DFT results

## orthorhombic Mo2C (dimolybdenum carbide) (Pbcn), vacancy-mediated migration of Au, on the Mo site, paired with a V_Mo, axes a < c < b
RPBE on r²SCAN geometries results
remark: not checked against measurements; activation energies built on it missed their lab check
diffusion barrier along [001]: 2.87 eV
upper bound on the migration barrier for three-dimensional diffusion: 2.96 eV
maximum saddle-point energy of the dopant-moving jumps, with the lowest dopant–vacancy pair as zero: 2.41 eV